Computed values

- CuLi (space group P4/mmm, #123): DFT (PBEsol) (remark: doubtful: the cell and its end members may not have kept one structure) enthalpy of mixing ΔH_mix with respect to pure Fm3̄m lithium and Fm3̄m copper 28.74 meV/atom